Simulation summary

| formula | symmetry | case | theory | lowest optical phonon at the zone centre (negative if imaginary) [cm⁻¹] |
|---|---|---|---|---|
| CdHgSTe | P3m1 | -2% biaxial strain in the (0001) plane | PET-OMat-S (machine-learned potential) | 19.09 |
| BN (boron nitride) | P-6m2, no. 187 | (0001)-plane biaxial strain: +3% | rev-vdW-DF2 | 58.89 |
| Hg2SSe | P3m1 | -3.6% biaxial strain in the (0001) plane | GGA-PBEsol | 17.48 |
| CaCu2P2 | I4/mmm, no. 139 | constrained to the CaPd2P2 lattice | r²SCAN | -79.95 |
| Sn2SSe | Pmn21 | at 2 GPa | DFT-LDA | 39.18 |
| ScAgI4 | P2/m, no. 10 | - | DFT-LDA | 26.47 |
| GeSb2S2Te2 | Imm2, no. 44 | - | PET-OMat-S (machine-learned potential) | -138.8 |
| Mo2SSe3 | - | sheet, +0.75% biaxial strain in its plane | GGA-PBEsol | 113.9 |
| LiInS2 (lithium indium disulfide) | P3m1, no. 156 | - | MACE-MPA-0 (machine-learned potential) | 59.26 |
| NaLiNb2O4 | P-3m1, no. 164 | - | PET-MAD-S 1.6 (machine-learned potential) | 71.57 |
| WMoS4 | - | two-dimensional (2D) nanosheet, both in-plane lattice constants changed by +1% | rev-vdW-DF2 | 142.2 |
| NiRu3Si8 | Pm-3m | - | DFT-LDA | -85.30 |
| GeSb2Se4 | I-4m2, no. 119 | - | PW91 | -112.0 |
| InF3 | Pm-3m | -3% biaxial strain in the (110) plane | MACE-MPA-0+D3(BJ) (machine-learned potential) | 69.89 |
| Sc2ZnPb | P4/mmm, no. 123 | ε_[100] = +3%, uniaxial | PET-OMat-S (machine-learned potential) | 78.54 |
| wurtzite SiGe | P63mc, no. 186 | ε_[11-20] = +2.4%, uniaxial | PET-OMAD-S (machine-learned potential) | 68.14 |
| InAl2As3 | I-4m2, no. 119 | constrained to the InAl2Sb3 lattice | PET-MAD-S 1.6+D3(BJ) (machine-learned potential) | 76.15 |
| ZrSe2 | I-42d | - | MACE-MPA-0 (machine-learned potential) | 36.63 |
| rhombohedral BiFeO3 | R3c | at 2.5 GPa | r²SCAN | 86.28 |
| 3C-carborundum | - | -1.5% uniaxial deformation along [001], cell otherwise fixed | non-SCC DFTB (tight binding) | 802.5 |
| Ga2PSb | P-4m2, no. 115 | (001)-plane biaxial strain: +2% | PBE+D3(BJ) | 67.50 |
| GaSe (gallium monoselenide) | - | two-dimensional (2D) nanosheet, uniaxial strain ε_xx = +0.5%, x ∥ shortest lattice vector | PET-OMAD-S (machine-learned potential) | 48.87 |
| YGa2AlN4 | Cm | - | PET-MAD-S 1.6 (machine-learned potential) | 117.5 |
| InGaO3 | R3c, no. 161 | - | revPBE | 117.4 |